When Si$_\text{Zr}$ in monoclinic zirconium oxide (spin state with total moment 1 μB for defect charge -1 and 0 μB for defect charge -2) is calculated with r2SCAN (remark: a lower electronic state was found; one charge would lose its carrier to a band; the host also self-traps holes; such energies were too low in their lab check), the vertical emission energy if radiative (hole capture at charge -2) is 3.23 eV.

When a C atom (bonded to H and 2 C, and to Ti of the surface; one of 3 alike) of intact adsorbed Pt(MeCp)Me3 on pristine C54 TiSi$_{2}$(001) (θ = 0.64 nm⁻²) is calculated with RPBE ΔSCF on r²SCAN+rVV10 geometries (remark: its lab check passed, but had no case like this; the thin slab distorts; the surface is metastable, as it has a lower form; partly dissociated, with a bond stretched by over 18%; at best metastable, as a reacted form is lower), the core-level C 1s binding energy (from the Fermi level, calibrated to one measured line) is 284.39 eV.